1. orthorhombic FeSO4 [Pmn2_1, No. 31]: HSE06 hybrid DFT (remark: not the ground state) cell parameter a 6.018 Å, lattice constant b 4.783 Å, c 4.719 Å, ρ_calc 3.714 g/cm3, mean distance to the closest neighbouring atom 1.570 Å, shortest interatomic distance 1.447 Å [lab value: FeSO4 (phase not stated): density 3.65 g/cm³]
2. MgYNi4 [F-43m]: r2SCAN meta-GGA cell parameter a 6.941 Å [lab value: a = 7.023 Å (C15b, 298 K, phase in as-cast multiphase alloy, some Cu on Ni sites, XRD Rietveld refinement)]
3. tetragonal SrAg2GaGe [I4mm, No. 107]: r2SCAN meta-GGA cell parameter a 4.523 Å, c 10.55 Å
4. AlB2-type YB2, Y-site Rh, site fraction 1/8: r2SCAN meta-GGA cell parameter a 3.238 Å, c 3.824 Å, avg. dopant–NN distance (12 neighbors) 2.638 Å, relative change in volume per atom -4.738 %
5. tetragonal Mg4NiCu [P4/mcc, No. 124], Mg-site Li, dopant: Li, 6.25%: r2SCAN meta-GGA cell parameter a 6.300 Å, c 5.201 Å, avg. dopant–NN distance (4 neighbors) 2.676 Å, relative change in volume per atom -0.785 %
6. monoclinic Ag2B2SSe3 [C2, No. 5]: r2SCAN meta-GGA cell parameter a 10.32 Å, lattice constant b 5.814 Å, c 5.628 Å
7. monoclinic In5Al3P7Sb [Pm, No. 6]: r2SCAN meta-GGA cell parameter a 7.133 Å, lattice constant b 4.122 Å, c 13.63 Å
8. orthorhombic La2Au4AgGa3 [C222, No. 21]: r2SCAN meta-GGA cell parameter a 6.378 Å, lattice constant b 6.387 Å, c 10.47 Å
9. hexagonal Mg5ZnGa2 [P6_3/mmc, No. 194], Zn-site Li, site fraction 1/6: r2SCAN meta-GGA cell parameter a 4.620 Å, c 17.55 Å, avg. dopant–NN distance (5 neighbors) 2.589 Å, relative change in volume per atom 0.153 %
10. hexagonal Pt2B [P6_3/mmc, No. 194]: r2SCAN meta-GGA cell parameter a 2.925 Å, c 10.35 Å
11. tetragonal HfPtPd2 [P4/mmm, No. 123], Pd-site Cu, dopant: Cu, 25%: r2SCAN meta-GGA cell parameter a 3.916 Å, c 4.099 Å, avg. dopant–NN distance (12 neighbors) 2.813 Å, relative change in volume per atom -0.997 %
12. A15 Nb3Au, Nb-site Cr, site fraction 1/24: r2SCAN meta-GGA cell parameter a 5.208 Å, avg. dopant–NN distance (14 neighbors) 3.014 Å, relative change in volume per atom -0.494 %
13. monoclinic Fe5Ga [C2/m, No. 12], Ga-site In, site fraction 1/4: r2SCAN meta-GGA cell parameter a 4.019 Å, lattice constant b 11.99 Å, c 3.091 Å, avg. dopant–NN distance (14 neighbors) 2.740 Å, relative change in volume per atom 2.471 %
14. Ga7N2P3As2 [P1], S substituting for N (site 2 of 2), 1 in 4: r2SCAN meta-GGA cell parameter a 3.819 Å, lattice constant b 6.484 Å, c 11.14 Å, avg. dopant–NN distance (4 neighbors) 2.420 Å, relative change in volume per atom 4.576 %
15. cubic Ag3AsO4 [P-43n, No. 218], As-site Zn, site fraction 1/4: r2SCAN meta-GGA cell parameter a 6.083 Å, avg. dopant–NN distance (4 neighbors) 1.954 Å, relative change in volume per atom -2.713 %
16. monoclinic Y6Sb5Se [C2/m, No. 12], Sb-site Si (site 2 of 3), site fraction 1/15: r2SCAN meta-GGA cell parameter a 7.513 Å, lattice constant b 13.00 Å, c 7.497 Å, avg. dopant–NN distance (6 neighbors) 2.929 Å, relative change in volume per atom -0.674 %